First-principles data

crystal & space group & case & method & calculated energy band gap [eV] \\
\hline
Nb2Co3Al & P63/mmc & (10-10) surface, 4.2 Å film & HSE06 & 0.00 \\